Computed values

Pd<sub>5</sub>HfAs (No. 123); r2SCAN; electronic density of states at the Fermi level N(E<sub>F</sub>) 0.39 per eV per atom